| compound | symmetry | case | method | remark | result | observed |
|---|---|---|---|---|---|---|
| clinopyroxene zinc metasilicate | - | - | DFT (r2SCAN) | - | shear elastic modulus 52 GPa; E 130 GPa | - |
| orthorhombic MgNiCoO4 | Imma, No. 74 | - | r²SCAN+U | - | average volume per atom 10.0 Å3/atom | - |
| hexagonal Mg2Fe3SbO9(10-10) surface | P63/mcm, No. 193 | - | r²SCAN+U | - | ionization energy 5.05 eV | - |
| Mg2VSe4F | Pm | - | r²SCAN+rVV10 | - | heat of formation -1.48 eV/atom | - |
| Fr4Sr3CaBi4 | P4/nmm | - | r²SCAN+rVV10 | - | bulk modulus B 16 GPa | - |
| ThCo | I41/amd | - | DFT (r2SCAN) | - | heat of formation -0.16 eV/atom | - |
| rhombohedral YIn3O6 | R-3, No. 148 | - | DFT (r2SCAN) | - | theoretical density 6.67 g cm⁻³; energy above the lowest-energy combination of other phases 40 meV/atom; cohesive energy of the solid 5.15 eV/atom | - |
| cubic Na2NiH6 | Fm-3m, No. 225 | - | DFT (r2SCAN) | - | heat of formation -0.25 eV/atom | - |
| Al2S3 | C2/m | no spin | r²SCAN+rVV10 | - | calculated minimum direct band gap 2.14 eV | Al2S3 (P61): band gap = 4.1 eV |
| triclinic TiTcO4 | P1, No. 1 | - | r²SCAN+U | - | heat of formation -2.39 eV/atom | - |
| Zn2AuInO4 | R-3m | (10-14) surface | DFT (r2SCAN) | - | specific surface energy 0.93 J/m2 | - |
| Sr3GaO2 | Pmmn | - | DFT (r2SCAN) | - | average volume per atom 21.5 Å3/atom | - |
| La2NiN2 | I4/mmm | - | DFT (r2SCAN) | - | heat of formation -1.25 eV/atom | - |
| tetragonal Ta3Si | P42/n, No. 86 | - | DFT (r2SCAN) | - | total magnetic moment per atom 0.00 μ_B/atom | - |
| monoclinic Ir2O3F | C2/m, No. 12 | - | DFT (r2SCAN) | - | average volume per atom 11.3 Å3/atom | - |
| hexagonal Ba3HfSe5 | P-62m, No. 189 | - | DFT (r2SCAN) | - | heat of formation -1.90 eV/atom | - |
| Mo2Mn4Zn5Al2B2 | Cmmm | - | DFT (r2SCAN) | - | heat of formation -0.22 eV/atom | - |
| monoclinic sodium stannate(101) surface | C2/c, No. 15 | - | DFT (r2SCAN) | - | specific surface energy 0.81 J/m2 | - |
| monoclinic BaRh2Ge2As4 | P21, No. 4 | - | DFT (r2SCAN) | - | theoretical density 6.66 g cm⁻³; energy above the lowest-energy combination of other phases 83 meV/atom; cohesive energy of the solid 4.15 eV/atom; N(EF) 0.39 per eV per atom | - |
| monoclinic BiAlRuTe5 | C2/m, No. 12 | - | r²SCAN+rVV10 | - | total magnetic moment per atom 0.00 μ_B/atom | - |
| monoclinic ZnBe3Mo4N8 | Pm, No. 6 | - | DFT (PBEsol) | - | theoretical density 6.70 g cm⁻³; energy above the lowest-energy combination of other phases 34 meV/atom | - |
| monoclinic Sn2RuSe6 | C2/m, No. 12 | - | r²SCAN+rVV10 | - | average volume per atom 24.2 Å3/atom | - |
| rhombohedral Ni2HfO5 | R32, No. 155 | - | r²SCAN+U | - | theoretical density 5.37 g cm⁻³; energy above the lowest-energy combination of other phases 449 meV/atom | - |
| Ba4Sc2Cr4HfV2As2O8 | P4/mmm | - | DFT (r2SCAN) | - | theoretical density 6.17 g cm⁻³; energy above the lowest-energy combination of other phases 62 meV/atom; cohesive energy of the solid 5.52 eV/atom; N(EF) 0.22 per eV per atom | - |
| monoclinic Na3Ni(AsO4)(CO3) | P21/m, No. 11 | - | hybrid DFT (HSE06) | - | calculated minimum direct band gap 5.23 eV; theoretical density 3.44 g cm⁻³; energy above the lowest-energy combination of other phases -23 meV/atom | - |
| orthorhombic TaGaC | Ama2, No. 40 | - | a learned potential, harmonic, on a structure that the potential relaxed and DFT didn't | - | MLIP-predicted lowest ω_opt(Γ) (< 0 if imaginary) -24 1/cm; highest Γ-point phonon frequency without LO-TO splitting (machine-learning potential) 668 1/cm; phonon ω_min over cell-doubling q (ML potential, < 0 if imaginary) -24 1/cm; MLIP minimum phonon frequency ω_min (negative if imaginary, otherwise 0) -24 1/cm; highest phonon wavenumber calculated with a machine-learning force field 713 1/cm | - |
| Al2RuO5 | Pnnm | - | DFT (r2SCAN) | - | theoretical density 4.19 g cm⁻³; energy above the lowest-energy combination of other phases 121 meV/atom; cohesive energy of the solid 5.85 eV/atom | - |
| Sc5Co8Sn3 | Pm-3m | (210) surface | DFT (r2SCAN) | - | specific surface energy 1.88 J/m2 | - |
| cubic Nb15Ga | Pm-3m, No. 221 | spin polarisation off | DFT (r2SCAN) | - | heat of formation -0.04 eV/atom | - |
| hexagonal Co3WN5 | P63mc, No. 186 | - | DFT (r2SCAN) | the magnetic order is undecided | total magnetic moment per atom 0.12 μ_B/atom | - |
| triclinic MgGa2TiO6 | P-1, No. 2 | - | DFT (r2SCAN) | - | average volume per atom 10.9 Å3/atom | - |
| monoclinic Fe7Al(11-1) surface | C2/m, No. 12 | - | DFT (r2SCAN) | - | specific surface energy 2.55 J/m2 | - |